According to DFT-HSE06, the (100) surface of Ba2MgMoO6 (space group Fm-3m) (ending in O over 2 Ba, from the bulk band edges) has an electron affinity of 1.43 eV.
At the DFT-r2SCAN level, a (10-10)-oriented surface of hexagonal perovskite Ba3MgRu2O9 (terminated by Ba2O2 (out of Ba2Ru2O2), with 2 O, 2 Ru (out of Ba2Ru2O2) and 4 O beneath, from the bulk band edges) shows an electron affinity of 2.04 eV.
At the DFT-HSE06 level, the (210) surface of MgHg3Se4 (space group P-43m) (ending in half a plane of Hg over half a plane of Se, Mg (out of MgHg) and 2 Se, from the bulk band edges) shows an electron affinity of 5.06 eV.
At the DFT-HSE06 level, a (121)-oriented surface of antipolar orthorhombic hafnium oxide (O-terminated, with 4 O beneath, from the bulk band edges) shows an electron affinity of 2.32 eV. Experimentally, HfO2 (phase not stated) has an electron affinity of 2.7 eV.
At the r2SCAN+U level, the (110) surface of Ba4MnSn3O12 (space group Im-3m) (ending in half a plane of O over Ba2MnSnO2, from the bulk band edges) shows an electron affinity of 4.61 eV.
According to DFT-HSE06, the (210) surface of CsSrF3 (space group Pm-3m) (ending in SrF2 over CsF, from the bulk band edges) has an electron affinity of -0.33 eV.
According to DFT-r2SCAN, a (001)-oriented surface of weberite-type Ag2ZnAlF7 (terminated by 4 F, with Ag2Al2 beneath, from the bulk band edges) has an electron affinity of 4.14 eV.
At the DFT-HSE06 level, the (001) surface of LiTiO(PO4) (space group Pnma) (ending in half a plane of O over Ti, O, P, O, Li2O2, O, P, O, Ti and 4 O, from the bulk band edges) shows an electron affinity of 2.58 eV.
At the r2SCAN+U+rVV10 level, the (001) surface of CrOBr (space group Pmmn) (ending in Br over Cr, from the bulk band edges) shows an electron affinity of 4.73 eV.
According to DFT-HSE06, the (130) surface of Sr3P4 (space group Fdd2) (ending in P over 3 P, from the bulk band edges) has an electron affinity of 2.57 eV.
At the DFT-HSE06 level, the (001) surface of Cu2GaAlSe2S2 (space group C2) (ending in CuAlS2 over CuGaSe2, from the bulk band edges) shows an electron affinity of 3.88 eV.
At the r2SCAN+rVV10 level, a (110)-oriented surface of monoclinic BaAgAsS3 (space group #12) (BaAgS-terminated, with S beneath, from the bulk band edges) shows an electron affinity of 3.71 eV.
At the DFT-r2SCAN level, the (201) surface of Y3ScO6 (space group Ia-3) (ending in Y over YO2, from the bulk band edges) shows an electron affinity of 0.80 eV.
According to r2SCAN+U, a (110)-oriented surface of α-nickel orthosilicate (terminated by a half layer of Ni, with 2 O, SiO, O, Ni, a half layer of Ni and Ni beneath, from the bulk band edges) has an electron affinity of 0.73 eV.
According to r2SCAN+rVV10, the (101) surface of AgGaTeSe (space group I212121) (ending in Ag over Se, from the bulk band edges) has an electron affinity of 4.52 eV.
At the DFT-HSE06 level, a (001)-oriented surface of monoclinic ScRhO3 (space group #14) (terminated by a half layer of O, with Sc, Sc, 2 O, 2 O, 4 Rh, 2 O, 2 O, Sc, Sc and 4 O beneath, from the bulk band edges) shows an electron affinity of 2.83 eV.